DFT results

formula & symmetry & theory & result \\
\hline
Hg$_3$(BO$_3$)$_2$ & R$\bar{3}$c & r²SCAN+rVV10 shifted to the HSE06 gap & refractive index perpendicular to the c axis at 589 nm 2.13; RI at 589 nm (along c) 1.84 \\
AgZn$_2$InTe$_4$ & I$\bar{4}$2m & r²SCAN+rVV10 shifted to the HSE06 gap & refractive index perpendicular to the c axis at 589 nm 3.29; RI at 589 nm (along c) 3.32 \\
AgGa$_2$AsSe$_2$ & I$\bar{4}$m2 & r²SCAN+rVV10 shifted to the HSE06 gap & refractive index perpendicular to the c axis at 589 nm 3.07; RI at 589 nm (along c) 3.29 \\
Rb$_2$ZrF$_6$ & Cmcm & r²SCAN shifted to the HSE06 gap & refractive index along the a axis at 589 nm 1.53; n$_b$(589 nm) 1.52; RI at 589 nm (along c) 1.51 \\
LiLa$_2$ScS$_5$ & Cmc2$_1$ & r²SCAN shifted to the HSE06 gap & refractive index along the a axis at 589 nm 2.88; n$_b$(589 nm) 2.93; RI at 589 nm (along c) 2.77 \\
BaFe$_3$(CO$_3$)$_4$ & R3 & r²SCAN+U shifted to the HSE06 gap & refractive index perpendicular to the c axis at 589 nm 1.85; RI at 589 nm (along c) 1.65 \\
PdSO$_3$ & C2/m & r²SCAN+rVV10 shifted to the HSE06 gap & n(589 nm) at 53° from the a axis 2.05; refractive index n for 589 nm light polarised at 27° to the c axis 2.30; n$_b$(589 nm) 2.43 \\
SrSn(PO$_4$)$_2$ & C2/c & r²SCAN shifted to the HSE06 gap & refractive index n for 589 nm light polarised at 11° to the c axis 1.64; n$_b$(589 nm) 1.65; n(589 nm) at 37° from the a axis 1.68 \\
Pa2H4Te3 & C2/m & r²SCAN shifted to the HSE06 gap & n$_b$(589 nm) 4.06; refractive index n for 589 nm light polarised at 34° to the c axis 4.84; n(589 nm) at 25° from the a axis 5.97 \\
InV$_2$O$_6$ & C2 & r²SCAN+U shifted to the HSE06 gap & refractive index n for 589 nm light polarised at 23° to the c axis 2.64; n(589 nm) at 24° from the a axis 3.09; n$_b$(589 nm) 3.27 \\
TlAc(PO$_4$)$_2$ & R$\bar{3}$ & r²SCAN shifted to the HSE06 gap & refractive index perpendicular to the c axis at 589 nm 1.87; RI at 589 nm (along c) 1.89 \\
C$_{17}$H$_{16}$N$_4$S & P$\bar{1}$ & r²SCAN+rVV10 shifted to the HSE06 gap & principal refractive index at 589 nm (41° from b) 1.59; n(589 nm) at 47° from the a axis 2.17; refractive index n for 589 nm light polarised at 21° to the c axis 2.56 \\
PbErCuS$_3$ & Cmcm & r²SCAN shifted to the HSE06 gap & refractive index along the a axis at 589 nm 3.19; n$_b$(589 nm) 3.07; RI at 589 nm (along c) 3.04 \\
K$_2$NaNpO$_5$ & Immm & r²SCAN shifted to the HSE06 gap with spin–orbit coupling & refractive index along the a axis at 589 nm 1.88; n$_b$(589 nm) 1.88; RI at 589 nm (along c) 1.89 \\
InPuBr$_4$ & C2/c & r²SCAN+rVV10 shifted to the HSE06 gap & refractive index n for 589 nm light polarised at 55° to the c axis 2.01; n$_b$(589 nm) 2.04; n(589 nm) at 18° from the a axis 2.07 \\
Cs3Ag2ScCl8 & P-3m1 & r²SCAN+rVV10 shifted to the HSE06 gap & refractive index perpendicular to the c axis at 589 nm 1.74; RI at 589 nm (along c) 1.80 \\
PbReO$_4$I & Pmn2$_1$ & r²SCAN shifted to the HSE06 gap with spin–orbit coupling & refractive index along the a axis at 589 nm 2.69; n$_b$(589 nm) 2.47; RI at 589 nm (along c) 2.35 \\
BaLaSb$_2$Se$_6$ & P2$_1$/c & r²SCAN+rVV10 shifted to the HSE06 gap & n$_b$(589 nm) 3.52; refractive index n for 589 nm light polarised at 36° to the c axis 4.01; n(589 nm) at 39° from the a axis 4.64 \\
CsNaPdBi2 & Cmcm & r²SCAN+rVV10 shifted to the HSE06 gap & refractive index along the a axis at 589 nm 3.49; n$_b$(589 nm) 2.09; RI at 589 nm (along c) 3.34 \\
LiBaYCl$_6$ & P$\bar{3}$1c & r²SCAN+rVV10 shifted to the HSE06 gap & refractive index perpendicular to the c axis at 589 nm 1.72; RI at 589 nm (along c) 1.71 \\
C$_{18}$H$_{12}$Br$_2$N$_2$Pd & P$\bar{1}$ & r²SCAN+rVV10 shifted to the HSE06 gap & principal refractive index at 589 nm (29° from b) 1.74; n(589 nm) at 27° from the a axis 2.34; refractive index n for 589 nm light polarised at 36° to the c axis 2.58 \\
CsPb$_2$GaF$_8$ & P$\bar{1}$ & r²SCAN shifted to the HSE06 gap & n(589 nm) at 20° from the a axis 1.66; principal refractive index at 589 nm (23° from b) 1.68; index of refraction at 589 nm almost perpendicular to the ab-plane 1.70 \\
C$_{12}$H$_{15}$NO$_5$ & P2$_1$ & r²SCAN+rVV10 shifted to the HSE06 gap & n$_b$(589 nm) 1.58; refractive index n for 589 nm light polarised at 31° to the c axis 1.73; n(589 nm) at 40° from the a axis 1.97 \\
Gd$_2$GeAt$_2$ & P$\bar{3}$m1 & r²SCAN+rVV10 shifted to the HSE06 gap & refractive index perpendicular to the c axis at 589 nm 2.15; RI at 589 nm (along c) 3.45 \\
C$_{18}$H$_{18}$N$_4$NiO$_6$ & P$\bar{1}$ & r²SCAN+rVV10 shifted to the HSE06 gap & index of refraction at 589 nm approximately perpendicular to the bc-plane 1.61; refractive index n for 589 nm light polarised at 19° to the c axis 1.85; principal refractive index at 589 nm (9° from b) 1.96 \\
Li$_2$YSbS$_4$ & Imma & r²SCAN shifted to the HSE06 gap & refractive index along the a axis at 589 nm 3.07; n$_b$(589 nm) 3.00; RI at 589 nm (along c) 2.99 \\
ScBr$_2$Cl & C2/m & r²SCAN+rVV10 shifted to the HSE06 gap & refractive index n for 589 nm light polarised at 37° to the c axis 1.95; n$_b$(589 nm) 1.99; n(589 nm) at 18° from the a axis 2.04 \\
CaMg$_{14}$MnO$_{16}$ & Pmmm & r²SCAN+U shifted to the HSE06 gap & refractive index along the a axis at 589 nm 1.76; n$_b$(589 nm) 1.75; RI at 589 nm (along c) 1.75 \\
RbAuF6 & R-3 & r²SCAN shifted to the HSE06 gap & refractive index perpendicular to the c axis at 589 nm 1.70; RI at 589 nm (along c) 1.73 \\
RbCoAlCl6 & C2 & r²SCAN+U+rVV10 shifted to the HSE06 gap & refractive index n for 589 nm light polarised at 3° to the c axis 1.68; n$_b$(589 nm) 1.70; index of refraction at 589 nm approximately perpendicular to the bc-plane 1.70 \\
TlTiVO$_6$ & P4$_2$nm & r²SCAN shifted to the HSE06 gap & refractive index perpendicular to the c axis at 589 nm 3.23; RI at 589 nm (along c) 2.90 \\
(NO)(BrF$_4$) & I4cm & r²SCAN+rVV10 shifted to the HSE06 gap & refractive index perpendicular to the c axis at 589 nm 1.78; RI at 589 nm (along c) 1.95 \\